Calculated properties

Compound; Symmetry; Case; Theory; Result
Ca2Mg4Te5S; C2/m; -; r2SCAN; "orientationally averaged effective hole mass (harmonic average) 0.383 m_e; Voigt–Reuss–Hill shear modulus 28.45 GPa; E_VRH 71.36 GPa; highest Gamma-point phonon wavenumber of the calculated cell 289.3 cm-1; ΔE_mix vs. P3̄m1 CaMg₂S₃ and P3̄m1 CaMg₂Te₃ 54.18 meV atom⁻¹; polycrystalline Poisson's ratio ν (Hill average) 0.254"
NaTl₃Br₄; Cmmm, no. 65; +3% uniaxial strain along [010], other dimensions held; MACE-MPA-0 (machine-learned potential); "elastic strain energy 3.286 meV atom⁻¹; uniaxial stress σ (positive in tension) 0.894 GPa"